Calculated properties

* Hf5MnRh4 (110) [#123], 9.0 Å film: hybrid DFT (HSE06) vacuum work function 4.0 eV
* AsGa3InSb3 [#25], neutral Ga vacancy (V_Ga) (site 2 of 3), 32-atom cell, from the pure elements: PET-OMat-S (machine-learned potential) ΔEf 1.8 eV
* ZnBr2 [I-42d], (110) surface, 6.1 Å film: DFT (r2SCAN) ionisation energy 7.3 eV
* ordered Hf0.4Zr0.6C (100) [#12], 4.7 Å film: DFT (r2SCAN) vacuum work function 3.7 eV